Crystal & Symmetry & Case & observed & Method & Formation enthalpy [eV atom⁻¹] \\
\hline
WSeBr4 & Cc & - & - & r²SCAN & -0.54 \\
Tl2Sn2Te3 & C2/m & - & - & r²SCAN+rVV10 & -0.27 \\
Ta2BSe2 & P6_3/mmc & - & - & r²SCAN+D4 & -0.63 \\
GeBr2 & Pmn2_1 & - & - & optB86b-vdW & -0.56 \\
Zn(SCN)2 & Fdd2 & - & - & r²SCAN & 0.01 \\
Li2RhH3 & I4/mmm & - & - & r²SCAN+rVV10 & -0.39 \\
CaMn2Bi2 & P2_1/m & - & - & r²SCAN & -0.39 \\
PdAsTe & P2_13 & - & - & r²SCAN & -0.31 \\
CsAgO & I4/mmm & - & - & r²SCAN+rVV10 & -0.89 \\
La2Hg6Cd8Zn3 & R-3m & no spin & - & r²SCAN & -0.21 \\
příbramite (CuSbSe2) & Pnma & - & formation enthalpy = -98.5 kJ/mol (298 K, EMF) & HSE06+D3 & -0.26 \\
CaZnTi2O6 & R3 & - & - & r²SCAN & -3.00 \\
YZr2TaO8 & P2/c & - & - & HSE06 & -3.44 \\
In4Se5 & Pm & - & - & r²SCAN & -0.58 \\
PbBrF & P4/nmm & - & - & rev-vdW-DF2 & -1.74 \\
PaCoC2 & Amm2 & - & - & r²SCAN & -0.24 \\
KTlBr2 & P4/mmm & - & - & LDA & -1.25 \\
Ba3Si2S & Cmmm & - & - & r²SCAN & -1.11 \\
AlBO3 & Imm2 & - & - & r²SCAN & -2.78 \\
LiNbSi2O7·3H2O & P1 & - & - & r²SCAN & -2.04 \\
NaAlSiTe4 & I-4 & - & - & r²SCAN+rVV10 & -0.49 \\
SrHgS2 & I4_1/amd & - & - & r²SCAN & -1.25 \\
PdPS & Pbcn & - & - & r²SCAN & -0.51 \\
LuTl3 & Pm-3m & - & - & r²SCAN & -0.17 \\